DFT results

MACE-MPA-0 (machine-learned potential) run on CdHfRe2Fe2 (Pm) finished: bulk modulus K = 173 GPa
SevenNet-l3i5 (machine-learned potential) run on alpha-ZnCl2 (110), 6.2 Å film finished: surface formation energy = 0.22 J m⁻²
DFT-PBEsol run on ilmenite-type ZnSnO3 (0001) (R-3), 14.0 Å film finished: E_vac − E_VBM = 6.96 eV
WC run on GeSiN2O (P21), (001) surface, 9.6 Å film (remark: doubtful: it includes the strain energy of another functional's geometry) finished: surface formation energy = 1.57 J m⁻²